DFT-PBEsol gives Co substituting for Fe in VFeIrPt in Pmmm (1 in 8) (remark: doubtful) a density of states within about 0.4 eV of the Fermi level of 0.837 states/eV per atom, a spin polarisation near the Fermi level of -33.47 %, a net spin moment of the cell of 11.16 μB and a largest spin moment on one atom of 2.288 μB. MS-PBEl predicts that a neutral vacancy on the Se sublattice (site 2 of 4) in a sheet of Hf₂TiSe₄Te₂ (calculated in a cell of 27 atoms) has a density of states within about 0.4 eV of the Fermi level of 0.474 states/eV per atom. DFT-PBEsol predicts that Au2SiSb5Se6 in P1 (middle pair) has a density of states within about 0.4 eV of the Fermi level of 0.331 states/eV per atom. BEEF-vdW predicts that TiFe4In in F-43m (remark: doubtful) has a density of states within about 0.4 eV of the Fermi level of 0.781 states/eV per atom, a spin polarisation near the Fermi level of -10.91 % and a largest spin moment on one atom of 2.007 μB. DFT-PBEsol predicts that a Li-on-Ni substitution (site 1 of 2) in tetragonal La₄Ni₃O₈ in I4/mmm (site fraction 1/6) has a density of states within about 0.4 eV of the Fermi level of 0.199 states/eV per atom, a spin polarisation near the Fermi level of -20.81 %, a net spin moment of the cell of 1.607 μB and a largest spin moment on one atom of 0.375 μB. DFT (LDA) gives tetragonal CoNi₃Cu₄ in P-4m2 a density of states within about 0.4 eV of the Fermi level of 1.115 states/eV per atom, a spin polarisation near the Fermi level of -52.69 % and a largest spin moment on one atom of 1.542 μB. rev-vdW-DF2 predicts that cubic Y₂Ir₂O₇ in Fd-3m has a density of states within about 0.4 eV of the Fermi level of 0.431 states/eV per atom. DFT-r2SCAN predicts that cubic V₆MnIn in Pm-3 has a density of states within about 0.4 eV of the Fermi level of 0.942 states/eV per atom.